Calculated properties

IrSi (Pnma, No. 62), point defect Sn_Ir; optB86b-vdW on r²SCAN geometries (remark: not checked against measurements); solution energy of Sn relative to bulk Sn and bulk Ir: 2.04 eV
MgO (Fm-3m), Na on Mg's site next to Ti on Mg's site, charge -1, spin 1, about C2v symmetry, nucleus: Na with 6 O at 2.21 to 2.23 Å, part of the defect, 2.96 Å from the atom with the most spin; HSE (remark: the isotropic part lacks core polarization); principal ²³Na hyperfine coupling constant (smallest in magnitude): -0.76 MHz; principal ²³Na hyperfine coupling constant (intermediate in magnitude): -0.84 MHz; largest-magnitude principal value of the ²³Na hyperfine tensor: 1.50 MHz